{"formula": "reaction of Si(CH3)(OSiH3)3 with NH3 in water to give Si(CH3)(NH2)(OSiH3)2 and SiH3(OH)", "case": "undissociated molecules at 1 mol/L in pure water, no explicit solvent", "xc": "PBE0-D3(BJ)/SMD//B3LYP-D4", "remark": "checked against only a few measurements", "Gibbs free energy change for the reaction at 25 °C [kJ mol⁻¹]": 53.8}